compound  space group  method  remark  formation energy per atom [eV/atom]
ZnNiCr4Se8  F-43m  PBE  doubtful  -0.51